DFT results

BaSrCa2Zn (P4/mmm); GGA-PBEsol; electrical resistivity at 300 K 93.5 uOhm cm
Ti3Cu3SiGe2 (P-62m), on the lattice of Sc3Cu3SiGe2; r²SCAN; mean nearest-neighbour (NN) spacing 2.567 Å; mean distance d_avg of the 15 nearest atoms from the Ti site 3.028 Å
ordered Ba0.5Sr0.5TiN2 (I-4); HSE (remark: doubtful: it includes the strain energy of another functional's geometry); formation energy referenced to the I-42d phases of BaTiN2 and SrTiN2 12.99 meV atom⁻¹
HfTaCSb (P63mc); BEEF-vdW; E_form -0.54 eV per atom
WMo5C6 (P-6m2); r²SCAN; DOS near E_F (about ±0.4 eV) 0.203 states/eV per atom
MgSi (P2_1/m); r²SCAN; average volume per atom 19.0 Å³/atom
ZrVW2 (P4/mmm); r²SCAN; ρλ figure of merit for basal-plane transport 4.980 10⁻¹⁶ Ω m²; out-of-plane (c-axis) ρλ product 9.676 10⁻¹⁶ Ω m²
Nb8Ga (Fmmm); r²SCAN; D_calc 8.459 g cm⁻³; mean nearest-neighbour (NN) spacing 2.815 Å; a 4.613 Å; b 9.844 Å; lattice parameter c 14.06 Å; mean distance d_avg of the 14 nearest atoms from the Ga site 3.016 Å
Zr2ZnN (Cmcm); WC; DOS near E_F (about ±0.2 eV) 0.502 states/eV per atom
ordered SnS0.2Se0.4Te0.4 (R-3m), on the lattice of Pb5SSe2Te2; r²SCAN; mean nearest-neighbour (NN) spacing 3.116 Å; mean distance d_avg of the 6 nearest atoms from the Sn site 3.140 Å
Hf2Zr2Al3 (P6/mmm); LDA; average volume per atom 18.4 Å³/atom
B4PAsSb2 (Pmm2), at 4 GPa; r²SCAN; calculated band-gap energy 0.31 eV
In2AlPAs2 (P3m1); GGA-PBEsol; bulk modulus B 64 GPa
RbAgBr2 (R-3m), on the lattice of RbKBr2; r²SCAN0+SOC; calculated smallest direct gap 4.375 eV
LiInO2 (I-42d); GGA-PBEsol; C13 66.20 GPa; C33 116.3 GPa; C44 44.71 GPa; polycrystalline Poisson's ratio ν (Hill average) 0.360
SrAlInSnO6 (R3), -1% biaxial strain in the (11-20) plane; RS-DDH; calculated band-gap energy 5.77 eV